When amorphous Si0.71P0.15Zr0.14O2.08 is calculated with r2SCAN+rVV10 (remark: a learned potential made the glass), the dens. is 2.67 g/cc.